Simulation summary

few-layer MoS2 (N = 6) with AbA BcB CaC BcB AbA BcB stacking, registry given bottom first, anions in caps by r²SCAN+rVV10 (remark: not checked against measurements) → interlayer binding energy (per interface) 22.18 meV/Å²
WSe2, 6 layers, stacking sequence AbA/BcB/CaC/AbA/CaC/AbA, registry given bottom first, anions in caps by optB86b-vdW (remark: not checked against measurements; sensitive to the choice of valence shells) → interlayer binding energy (per interface) 24.85 meV/Å²
a 5-layer stack of BN in Ab Ba Ac Ba Ab stacking, sites lettered from the bottom, anions in capitals by rev-vdW-DF2 (remark: not checked against measurements; this method probably binds layers somewhat too strongly) → interlayer binding energy (per interface) 21.26 meV/Å²